r2SCAN+rVV10 run on SrPtCd2 in Cmcm finished: bulk modulus B0 = 60 GPa
r2SCAN+rVV10 run on HgSn3SbP in Imm2 finished: bulk modulus B0 = 50 GPa